DFT results

bare (0001) face of cobalt, reaction AlMe2(OiPr) → AlMe(OiPr)* + Me* (AlMe2(OiPr) = isopropoxodimethylaluminium), 0.84 nm² surface unit cell, gas-phase pressure of 10 Pa / transition-state theory on rev-vdW-DF2//r2SCAN+rVV10 (remark: this method missed its lab check on sticking probabilities; no saddle was found) / log10(r$_{fwd}$ / s⁻¹) per site at 250 °C, reverse reaction neglected: 4.3
amorphous SiO2 with 4.1 OH per nm², reaction O-H* + Mo(C6H6)2 → O-Mo(C6H6)(C6H6·H)*, 1.45 nm² cell, gas at 10 Pa / transition-state theory on optB88-vdW//r2SCAN+rVV10 (remark: r2SCAN+rVV10 missed its lab check on sticking probabilities; a lower path may exist; a structure isn't fully relaxed; one patch of a glass that a learned potential made; the slab has a lower form) / log10(r$_{fwd}$ / s⁻¹) per site at 250 °C, reverse reaction neglected: 3.7
Mo(110), with half a layer of O in threefold hollows (2×1), reaction Mo(CO)6 → Mo(CO)5* + CO*, 1.12 nm² cell, gas at 10 Pa / transition-state theory on optB88-vdW//r2SCAN+rVV10 (remark: r2SCAN+rVV10 missed its lab check on sticking probabilities; no saddle was found) / log10(r$_{fwd}$ / s⁻¹) per site at 250 °C, reverse reaction neglected: 4.0
bare (110) face of tungsten, reaction MoO2Cl2 → MoO2Cl* + Cl* at a full inhibitor layer of trimethoxy(propyl)silane (bound by Si(nPr)(OMe)3 → SiC5H13O2* + CH2O* + ½ H2; 2.0 per nm²), 1.48 nm² surface unit cell, gas-phase pressure of 10 Pa / transition-state theory on optB88-vdW//r2SCAN+rVV10 (remark: not checked against measurements; the adsorbed precursor is ionized, so this holds only at about one per cell; the inhibitors move aside, over an unknown barrier; with estimated vibrations) / log10(r$_{fwd}$ / s⁻¹) per site at 400 °C, reverse reaction neglected: 4.2
clean (001) surface of C54-TiSi$_{2}$, reaction MoO2Cl2 → MoO2Cl* + Cl* at a full inhibitor layer of butanethiol (bound by BuSH → C4H9S* + H*; 5.1 per nm²), less one molecule per cell,, 1.57 nm² surface unit cell, gas-phase pressure of 10 Pa / transition-state theory on optB88-vdW//r2SCAN+rVV10 (remark: not checked against measurements; from a constrained structure, not a true saddle; the slab has a lower form; with estimated vibrations) / log10(r$_{fwd}$ / s⁻¹) per site at 400 °C, reverse reaction neglected: 4.2
clean (100)-oriented TiN surface, reaction OctPO3H2 → C8H18O3P* + H* (by O-H scission, with the H going to the surface's N; OctPO3H2 = octylphosphonic acid), 1.78 nm² surface unit cell, gas-phase pressure of 10 Pa / transition-state theory on optB88-vdW//r2SCAN+rVV10 (remark: r2SCAN+rVV10 missed its lab check on sticking probabilities; crowded by its periodic images; no saddle was found; the adsorbed molecule has all but reacted) / log10(r$_{fwd}$ / s⁻¹) per site at 250 °C, reverse reaction neglected: 4.2
a-Al$_{2}$O$_{3}$ slab with 7.2 surface OH per nm², reaction CF3COOH → C2O2F3* + H*, 1.11 nm² surface unit cell, gas-phase pressure of 10 Pa / transition-state theory on rev-vdW-DF2//r2SCAN+rVV10 (remark: this method missed its lab check on sticking probabilities; no saddle was found; one patch of a glass that a learned potential made; the slab has a lower form) / log10(r$_{fwd}$ / s⁻¹) per site at 250 °C, reverse reaction neglected: 4.3
a-Ta$_{2}$O$_{5}$ slab with 4.7 surface OH per nm², reaction O-H* + Mo(C6H6)2 → O-Mo(C6H6)(C6H6·H)*, 1.27 nm² surface unit cell, gas-phase pressure of 10 Pa / transition-state theory on r2SCAN+rVV10 (remark: this method missed its lab check on sticking probabilities; a lower path may exist; a structure isn't fully relaxed; one patch of a glass that a learned potential made; the slab has a lower form) / log10(r$_{fwd}$ / s⁻¹) per site at 250 °C, reverse reaction neglected: -1.4
bare amorphous HfO2, reaction BuSH → SBu* + H* (by S-H scission; BuSH = butanethiol), 1.19 nm² cell, gas at 10 Pa / transition-state theory on rev-vdW-DF2//r2SCAN+rVV10 (remark: this method missed its lab check on sticking probabilities; no saddle was found; one patch of a glass that a learned potential made) / log10(r$_{fwd}$ / s⁻¹) per site at 250 °C, reverse reaction neglected: 4.4
amorphous WO$_{3}$ slab with a surface OH density of 4.1 per nm², modeling the native oxide on tungsten, reaction pyridine → C5H5N(H)* (in which the surface's O-H bond parts, with what it took from the surface in brackets), 1.46 nm² surface unit cell, gas-phase pressure of 10 Pa / transition-state theory on optB88-vdW//r2SCAN+rVV10 (remark: r2SCAN+rVV10 missed its lab check on sticking probabilities; no saddle was found; one patch of a glass that a learned potential made) / log10(r$_{fwd}$ / s⁻¹) per site at 250 °C, reverse reaction neglected: 4.4